When the loss of one H atom from adsorbed CH3CH2I to the Ru(0001) surface, leaving CH2CH2I* and H*, at a C2H5 precoverage of 4.9 per nm² (slab cell with a surface area of 1.02 nm²) is calculated with optB88-vdW//rev-vdW-DF2 (remark: the same calculation in rev-vdW-DF2 missed its lab check on clean surfaces' barriers; an adsorbed state may be short-lived; the layer has a lower arrangement that the search missed; the barrier may be too high, as the path starts above the reactants' lowest state; the search may have missed a lower arrangement of the layer), the Ea of the reverse step, with the products adsorbed apart as the reference is 0.59 eV.
We ran PBEsol on HSE06 geometries on Si_La–O_i in A-La2O3 (charge 0, spin 1/2, about C1 symmetry, nucleus: O with 1 Si at 1.66 Å and 3 La at 2.63 to 2.79 Å, 4.63 Å from the atom with the most spin) (remark: this charge is never the stable one) and found that its ¹⁷O isotropic hyperfine coupling constant is -2.04 MHz, its ¹⁷O anisotropic hfi parameter (A∥ − a)/2 is -4.32 MHz, its ¹⁷O NQCC is -2.93 MHz and its net spin within the atom's Voronoi cell is 0.026 electrons.
When F_O–Nb_Zr in m-ZrO2 (charge 0, spin 1, on the O site with 3 Zr at a mean 2.09 Å, about C1 symmetry, nucleus: Zr with 7 O at 2.06 to 2.27 Å, 3.38 Å from the atom with the most spin) is calculated with DD-PBE0 on HSE06 geometries (remark: hardly checked against measurements for such a metal; the isotropic part is numerically unsure by about 3 MHz; the isotropic part lacks core polarization), the ⁹¹Zr Fermi contact term A_iso is -4.01 MHz.
We ran r2SCAN molecular dynamics on the recoil ejection of Sr from the surface of bare tetragonal SrTiO3(001), TiO2-ended (Sr sitting 1.85 Å below the top atom, 12-fold coordinated to substrate O, one run after a 21.69 eV kick straight out along the normal, lateral cell area 1.21 nm², 0 K) and found that its outward normal displacement of Sr at t = 61.48 fs is 3.59 Å, its outward normal displacement of Sr at t = 69.83 fs is 4.04 Å, its outward normal displacement of Sr at t = 80.58 fs is 4.57 Å, its outward normal displacement of Sr at t = 90.57 fs is 5.02 Å, its outward normal displacement of Sr at t = 104.59 fs is 5.55 Å and its outward normal displacement of Sr at t = 121.5 fs is 6.08 Å.
When gaseous Cu(acac)(thf) (name: (acetylacetonato)(tetrahydrofuran)copper) is calculated with ωB97M-V//ωB97X-D3(BJ) (remark: not checked against measurements; the double hybrid and the other functionals disagree), the ionisation energy (vertical) is 6.84 eV.
When the gas-phase reaction SiH2IOH + H2O → SiH2(OH)2 + HI is calculated with transition-state theory with Eckart tunneling on PW6B95-D3(BJ)//ωB97X-D3(BJ) (remark: the same calculation in ωB97M-V missed its lab check on rates), the log10 k_HPL at 100 °C (k in cm³/molecule/s) is -20.7, the log10 k_HPL at 200 °C (k in cm³/molecule/s) is -19.2, the log10 k_HPL at 300 °C (k in cm³/molecule/s) is -18.3 and the log10 k_HPL at 400 °C (k in cm³/molecule/s) is -17.6.
We ran DFT (r2SCAN) on an O atom (bonded to 1 Ga and 3 Zn; 2.71 Å from the defect) at an O vacancy with one H 2.1 Å away (charge -1; as H on metal; the missing O was bonded to 1 Ga and 2 Zn; the metals nearest to the vacant site are Ga at 1.5 Å, Zn at 1.6 Å, Zn at 1.9 Å, Ga at 3.3 Å and Zn at 3.4 Å) in amorphous In-Ga-Zn-O (In:Ga:Zn = 1:1:4) (remark: not checked against measurements; a learned potential made the glass; it may ionize in a larger cell; metals trap two of the electrons, and in HSE06 such forms are almost never as stable as charge +1; without the cell's charged background, about 0.2 eV higher per unit of positive charge; with the core hole its sign may differ) and found that its O 1s BE shift (initial state only) vs. mean O BE of the defect-free film is -0.60 eV and its O 1s binding energy shift in the initial-state approximation, relative to the same atom without the defect is -0.22 eV.
When the reaction Al(CH3CH(CH2)CH3)(Cp)* → Al(Cp)* + CH3CH(CH2)CH3* on Al/Cu-terminated θ-CuAl2(101) is calculated with optB88-vdW//rev-vdW-DF2 (remark: the same calculation in rev-vdW-DF2 missed its lab check), the transition-state energy relative to the adsorbed reactant is 0.68 eV.
When an O atom (neighbours Ga at 1.85 Å (which has 5 O), Ga at 1.94 Å (5 O), Ga at 1.97 Å (5 O)) in amorphous oxide of Ga and Zn in the atomic ratio 2:1 (sample 2, generated by quenching, no defect introduced, smeared by 1 eV, energy axis anchored to the peak position measured for ZnO) is calculated with r2SCAN with a full core hole (remark: not checked against measurements; a learned potential made the glass), the σ_peak (O K-edge absorption, 1st of 3 peaks) is 1.25 Mb, the O K-edge XANES peak height (absolute cross section, 2nd of 3 peaks) is 0.73 Mb and the oxygen K-edge X-ray absorption cross section at peak 3 of 3 is 0.66 Mb.
When aluminum atoms randomly occupying silicon lattice sites in Ni1 Si1 (No. 62) (concentration 24% on the silicon sublattice, 12.0 per 100 sites overall) is calculated with DFT (PBEsol) (remark: a cell changed shape, which a film might not allow), the N(EF) is 0.24 states/(eV atom).
We ran r2SCAN+rVV10//rev-vdW-DF2 on Hf(NH)F2* dissociation into HfF2* and NH* on the Hf/N-terminated HfN(100) surface (remark: this method puts whole depositions too far uphill) and found that its reaction energy E_rxn, non-interacting separate adsorbates is 1.37 eV.
We ran optB88-vdW//rev-vdW-DF2 on the reaction RhCp(CO)2* → Rh(CO)2* + (Cp)* on Rh(211) precovered with 1.7 (Cp) per nm² (slab cell with a surface area of 1.78 nm²) (remark: the same calculation in rev-vdW-DF2 missed its lab check on clean surfaces' barriers; the layer rearranges into a higher form than its reference, and a lower one may exist; the search may have missed a lower arrangement of the layer; the clean surface's value is doubtful) and found that its change in apparent activation energy relative to the clean surface, both measured from the gas phase is 0.84 eV.